With r2SCAN+U, we obtain for MgMn2V4O12 [C2] a shear modulus of 28.6 GPa, a Young's modulus of 76.9 GPa, a Poisson ratio of 0.35, a density of 3.53 g/cm³, a hydrostatic bulk modulus of 81.3 GPa and a universal anisotropy index of 0.73.
Calculations on AgCu7 [Fmmm] with r2SCAN yield a resistivity times mean free path along worst axis of 8.00 ×10⁻¹⁶ Ω m².
With r2SCAN, we obtain for Rh3Pt [C2/m] a states at the Fermi level per eV per atom of its element (Rh 4d) of 1.44 and a states at the Fermi level per eV per atom of its element (Pt 5d) of 1.04.
Calculations on P3Pt4Sr2 [I-4m2] with r2SCAN yield a shear modulus of 35.9 GPa, a Young's modulus of 98.5 GPa, a Poisson ratio of 0.37, a density of 10.3 g/cm³, a hydrostatic bulk modulus of 127 GPa and a universal anisotropy index of 2.7.